According to DFT (r2SCAN), sulfur diffusion along the Σ11 (113)[1-10] symmetric tilt grain boundary in face-centered cubic gold (remark: this method missed its lab check) has a migration barrier of the pair of substitutional S and a vacancy on Au sites (along [1-10]) of 0.56 eV, a migration barrier of the pair of substitutional S and a vacancy on Au sites (along [33-2]) of 0.65 eV, a migration barrier of the S interstitial or interstitialcy (along [1-10]) of 0.46 eV and a migration barrier of the S interstitial or interstitialcy (along [33-2]) of 0.56 eV.